| Compound | System | Theory | Substitutional energy [eV] |
|---|---|---|---|
| Th2S2SeH2 | Te substituting for Se in a sheet, 1 in 4 | PET-OMat-S (machine-learned potential) | 0.9 |